AuInSb (space group #166) by PBEsol => bulk modulus B 79 GPa
AgLaZnIn2 (space group #107) by PBEsol => bulk modulus B 73 GPa